| crystal | system | theory | remark | result |
|---|---|---|---|---|
| amorphous InGaZnO4 | Ga atom (bonded to 4 O; 3.34 Å from the defect) at an O vacancy holding two H (charge 0; as two H on metals; the missing O was bonded to 2 In and 1 Zn; nearest metals In at 2.0 Å, In at 2.4 Å, Zn at 3.2 Å, Ga at 3.3 Å and Ga at 3.6 Å) | r²SCAN | such values missed their lab check; a learned potential made the glass | ⁷¹Ga C_Q 23.5 MHz; η_Q 0.51 |
| amorphous Ga2O3 | Ga atom (bonded to 5 O; 2.66 Å from the defect) at interstitial H (charge -1; as a hydroxyl; nearest metals Ga at 2.2 Å, Ga at 2.7 Å, Ga at 3.0 Å, Ga at 3.2 Å and Ga at 3.3 Å) | HSE06 on r2SCAN geometries | such values missed their lab check; a learned potential made the glass; metals trap two of the electrons, and in HSE06 such forms are almost never as stable as charge +1; includes a lasting rearrangement of the glass | ⁷¹Ga C_Q 17.5 MHz |
| amorphous In-Ga-Zn oxide (In:Ga:Zn = 1:3:6) | Ga atom (bonded to 4 O at 1.80 to 1.87 Å) (the 2nd highest in coupling of 4 such), defect-free, quenched sample 3 | LAK on r2SCAN geometries | such values missed their lab check; a learned potential made the glass | ⁷¹Ga C_Q 18.4 MHz |
| a-In-Ga-O (cation ratio In:Ga = 3:1) | Ga atom (bonded to 4 O; 2.75 Å from the defect) at an O vacancy holding one H (charge -1; as H on metal; the missing O was bonded to 1 In and 2 Ga; nearest metals Ga at 1.7 Å, Ga at 1.9 Å, In at 2.0 Å, In at 3.2 Å and Ga at 3.2 Å) | LAK on r2SCAN geometries | such values missed their lab check; a learned potential made the glass; it may ionize in a larger cell; metals trap two of the electrons, and in HSE06 such forms are almost never as stable as charge +1 | ⁷¹Ga C_Q 19.8 MHz |
| amorphous InGaZnO_x (In/Ga/Zn molar ratio 1/3/2) | Ga atom (bonded to 5 O; to 6 O without the defect; 3.88 Å from the defect) at interstitial H (charge -1; as a hydroxyl; nearest metals Ga at 2.4 Å, Zn at 2.7 Å, Ga at 2.9 Å, In at 3.1 Å and In at 3.2 Å) | HSE06 on r2SCAN geometries | such values missed their lab check; a learned potential made the glass; metals trap two of the electrons, and in HSE06 such forms are almost never as stable as charge +1; includes a lasting rearrangement of the glass | ⁷¹Ga C_Q 16.5 MHz |